{"formula": "Cr2VTiN4", "sg": "Pmm2, orthorhombic", "case": "at 1.5 GPa", "xc": "hybrid DFT (HSE06)", "remark": "doubtful", "largest local spin magnetic moment μ_spin [μ_B]": 2.642}
{"formula": "FeLu2LiO6", "sg": "R-3, rhombohedral", "case": "spins 120° spiral", "xc": "DFT (r2SCAN)", "largest local spin magnetic moment μ_spin [μ_B]": 2.373, "relative energy ΔE (FM start = 0) [meV per Fe atom]": -8.449}
{"formula": "MnBaCO3F2", "sg": "P6_3/m, hexagonal", "case": "spins alternating (0001) planes", "xc": "DFT-PBEsol", "largest local spin magnetic moment μ_spin [μ_B]": 4.196, "E − E_FM (FM-initialized reference) [meV per Mn atom]": -0.42}
{"formula": "HfTiVS6", "sg": "P3m1", "xc": "HSE12s", "largest local spin magnetic moment μ_spin [μ_B]": 1.190}
{"formula": "TlMoOCl4", "sg": "C2, monoclinic", "case": "+1% uniaxial strain along [001]", "xc": "r²SCAN50", "largest local spin magnetic moment μ_spin [μ_B]": 0.943}
{"formula": "C4H12Br4CuN2", "sg": "C2/c, monoclinic", "case": "at 6 GPa", "xc": "r²SCAN+D4", "largest local spin magnetic moment μ_spin [μ_B]": 0.480}
{"formula": "AcMnTeO6", "sg": "P-31m", "xc": "DFT-PBEsol", "remark": "not the ground state", "largest local spin magnetic moment μ_spin [μ_B]": 2.795, "total-energy difference E − E(ordered P312) [meV atom⁻¹]": 137.6}
{"formula": "FeTlCl6", "sg": "R-3, rhombohedral", "xc": "DFT (r2SCAN)", "largest local spin magnetic moment μ_spin [μ_B]": 3.957}
{"formula": "TiMgInCl6", "sg": "P312, trigonal", "xc": "TASK", "largest local spin magnetic moment μ_spin [μ_B]": 0.871}
{"formula": "CoI2 (cobalt(II) iodide)", "case": "two-dimensional crystal, on the lattice of CdI2", "xc": "DFT-PBEsol", "largest local spin magnetic moment μ_spin [μ_B]": 2.371}
{"formula": "Ni2GeO4", "sg": "Fd-3m", "xc": "DFT-PBEsol", "largest local spin magnetic moment μ_spin [μ_B]": 1.538, "median ħω of optical transitions [eV]": 4.274, "experimental value": "ordered moment 2.2 μB (spinel, for Ni, neutron diffraction)"}
{"formula": "Nd2ScNO3", "sg": "I4mm", "xc": "hybrid DFT (HSE06)", "largest local spin magnetic moment μ_spin [μ_B]": 2.843}
{"formula": "Mn2Cl2BrI", "sg": "R3m", "case": "+1% uniaxial strain along [0001]", "xc": "hybrid DFT (HSE06)", "largest local spin magnetic moment μ_spin [μ_B]": 4.582}
{"formula": "ZnIr2Fe", "sg": "R-3m, rhombohedral", "case": "spins tetrahedral", "xc": "AM05", "largest local spin magnetic moment μ_spin [μ_B]": 2.471}
{"formula": "AlCr2LuO6", "sg": "R3, rhombohedral", "case": "on the lattice of ScCr2AlO6", "xc": "PBEsol+U", "largest local spin magnetic moment μ_spin [μ_B]": 2.885}
{"formula": "double perovskite PtNiLa2O6", "case": "spins alternating (001) planes", "xc": "DFT-PBEsol", "largest local spin magnetic moment μ_spin [μ_B]": 1.402, "total energy relative to the FM-initialised calculation [meV per Ni atom]": 6.39}